Computed values

* orthorhombic BeSiN2 (Pna21), (010) surface, 5.7 Å film: HSE06 hybrid DFT surface energy 2.45 J/m²